DFT (LDA) predicts that neutral antisite molybdenum on the sulfur sublattice (MoS) (site 2 of 2) in 3R-MoS₂ (space group R3m) (36-atom simulation cell, -1% equibiaxial strain parallel to (0001)) has a net spin moment of the cell of 2 μB and a largest spin moment on one atom of 1.770 μB.

vdW-DF-cx gives an arsenic substitutional on oxygen (AsO) (site 3 of 3) in Ge₃SiO₈ (space group Cmmm) (1 in every 16 substituted) a net spin moment of the cell of 1 μB and a largest spin moment on one atom of 0.539 μB.

DFT-PBE predicts that a fluorine substitutional on oxygen (FO) in monoclinic NaOH (1 in every 8 substituted) (remark: doubtful) has a net spin moment of the cell of 0.126 μB and a largest spin moment on one atom of 0.040 μB.

PBE+D3(BJ) gives a cadmium substitutional on bismuth (CdBi) in demicheleite-(Br) (BiSBr) (1 in every 8 substituted) a net spin moment of the cell of 1 μB and a largest spin moment on one atom of 0.298 μB.

DFT (r2SCAN) predicts that a thallium substitutional on cadmium (TlCd) in LiCdPO₄ (space group C2) (+1.6% biaxial strain in the (110) plane, 1/5 doping) has a net spin moment of the cell of 1 μB and a largest spin moment on one atom of 0.308 μB.

optB88-vdW gives an arsenic substitutional on sulfur (AsS) (next to 3 Hf) in HfSnS₄ (space group P3̄m1) (1 in every 16 substituted) (remark: doubtful) a net spin moment of the cell of 0.303 μB and a largest spin moment on one atom of 0.112 μB.

DFT-PBEsol predicts that the neutral arsenic vacancy (VAs) (next to 6 Na and 3 Sr) in NaSrAs (space group P6̄2m) (27 atoms/cell) (remark: doubtful) has a net spin moment of the cell of 0.483 μB and a largest spin moment on one atom of 0.013 μB.

DFT-PBE predicts that the neutral copper vacancy (VCu) (site 2 of 2) in Cu₂AlGaS₄ (space group I4̄) (32 atoms/cell) (remark: doubtful: the moment doesn't fit the electron count, so bands are partly filled on this k-mesh) has a net spin moment of the cell of 0.668 μB and a largest spin moment on one atom of 0.067 μB.

DFT-PBE gives the neutral nitrogen vacancy (VN) (site 3 of 8) in GeSi₂N₄ (space group Pm) (28 atoms/cell) (remark: doubtful) a net spin moment of the cell of 0.499 μB and a largest spin moment on one atom of 0.075 μB.

TASK predicts that a nitrogen substitutional on oxygen (NO) (next to 2 Si and 1 Sn) in SnSi₃O₈ (space group Cmmm) (with 12.5% nitrogen) has a net spin moment of the cell of 1 μB and a largest spin moment on one atom of 0.330 μB.

DFT-PBEsol predicts that the neutral cadmium vacancy (VCd) in CdZnO₂ (space group P4̄m2) (32-atom supercell, -2.4% in-plane biaxial strain, (001)-oriented in the ordered crystal's frame) (remark: doubtful: the moment doesn't fit the electron count, so bands are partly filled on this k-mesh) has a net spin moment of the cell of 1.618 μB and a largest spin moment on one atom of 0.206 μB.

DFT-PBEsol predicts that the neutral titanium vacancy (VTi) in TiSiO₄ (space group F4̄3m) (24 atoms/cell) has a net spin moment of the cell of 4 μB and a largest spin moment on one atom of 0.620 μB.

DFT-PBEsol gives a nitrogen substitutional on oxygen (NO) (site 2 of 4) in ZrSi₃O₈ (space group C2) (1 in every 16 substituted) a net spin moment of the cell of 1 μB and a largest spin moment on one atom of 0.504 μB.

DFT-PBEsol predicts that a selenium substitutional on bromine (SeBr) in K₂PdBr₄ (space group P4/mmm) (1 in every 16 substituted) has a net spin moment of the cell of 1 μB and a largest spin moment on one atom of 0.381 μB.

DFT-PBE predicts that a gallium substitutional on zinc (GaZn) (site 3 of 5) in Zn₅S₃Se₂ (space group Cm) (with 6.67% gallium) (remark: doubtful: the moment doesn't fit the electron count, so bands are partly filled on this k-mesh) has a net spin moment of the cell of 0.838 μB and a largest spin moment on one atom of 0.224 μB.

hybrid DFT (HSE06) predicts that a neutral Hf vacancy (next to 4 S and 2 Se) in a sheet of HfSSe (36-atom cell) (remark: doubtful) has a net spin moment of the cell of 1.994 μB.

DFT-PBEsol gives C substituting for N (site 1 of 2) in beta-Ge3N4 (space group P63/m) (6.25% C) a net spin moment of the cell of 1 μB and a largest spin moment on one atom of 0.243 μB.

DFT (r2SCAN) predicts that the neutral chlorine vacancy (VCl) in B1 LiCl (32 atoms/cell) has a net spin moment of the cell of 1 μB and a largest spin moment on one atom of 0.008 μB.

DFT (r2SCAN) predicts that Zn substituting for In in Cu3In2AlO6 (space group C2/m) (1 in 6) has a net spin moment of the cell of 1 μB and a largest spin moment on one atom of 0.124 μB.

RPBE gives an arsenic substitutional on sulfur (AsS) (site 1 of 2) in 4H-ZnS (space group P6₃mc) (1 in every 16 substituted) (remark: doubtful: the moment doesn't fit the electron count, so bands are partly filled on this k-mesh) a net spin moment of the cell of 0.557 μB and a largest spin moment on one atom of 0.255 μB.

DFT-PBEsol predicts that the neutral bismuth vacancy (Vac_Bi) in tetragonal scheelite BiVO₄ (24 atoms/cell) (remark: doubtful: the moment doesn't fit the electron count, so bands are partly filled on this k-mesh) has a net spin moment of the cell of 0.554 μB and a largest spin moment on one atom of 0.071 μB.

DFT (r2SCAN) predicts that the neutral oxygen vacancy (VO) (next to 3 Co and 1 Mg) in MgCoO₂ (space group Pc) (32 atoms/cell) has a net spin moment of the cell of 0.000 μB and a largest spin moment on one atom of 2.334 μB.

hybrid DFT (HSE06) gives an antimony substitutional on sulfur (SbS) in BaS (space group I4/mmm) (12.5% Sb doping, +1% biaxial strain in the (001) plane) (remark: doubtful: differences from other cells or methods may come from unequal k-meshes, smearings or other settings) a net spin moment of the cell of 1 μB and a largest spin moment on one atom of 0.350 μB.

SCAN gives a neutral Al vacancy (site 1 of 6) in Al6PAs3Sb2 (space group Pmm2) (24-atom cell) (remark: doubtful) a net spin moment of the cell of 0.259 μB and a largest spin moment on one atom of 0.029 μB.